Calculated properties

Sc2GaN3 (I4/mmm) by M11 -> theoretical lowest direct bandgap 7.005 eV
GaAlAs2 (P3m1), biaxially strained by +1.5% in the (0001) plane by HSE06 hybrid DFT -> theoretical lowest direct bandgap 1.384 eV
Ag2VPO6 (C2/m), biaxially strained by +1% in the (010) plane by DD-r²SCANH -> theoretical lowest direct bandgap 4.064 eV
AlBiO3 (C2/m) by HSE06 hybrid DFT -> theoretical lowest direct bandgap 4.257 eV
Ba3CaO4 (Cmmm) by r2SCAN meta-GGA -> theoretical lowest direct bandgap 2.198 eV
Y2S3 (C2/c), at the lattice parameters of Sc2S3 by HSE06 hybrid DFT -> theoretical lowest direct bandgap 1.987 eV; vs measured: unstrained Y2S3 (monoclinic, P21/m): band gap = 2.58 eV
BeHg3S4 (I-42m), biaxially strained by -1% in the (001) plane by GW (G0W0@r²SCAN) -> theoretical lowest direct bandgap 1.315 eV
Pb3S2Se (Cmcm) by GW (G0W0@HSE06) -> theoretical lowest direct bandgap 1.875 eV